a germanium/ZnSe0.8125S0.1875 heterostructure, (110) orientation, at the in-plane lattice constant of Ge was studied in HSE06 + spin-orbit coupling, where its valence band step from the second layer to the first layer equals 1.62 eV, its calculated energy gap of the first layer equals 0.716 eV and its calculated energy gap of the second layer equals 2.36 eV.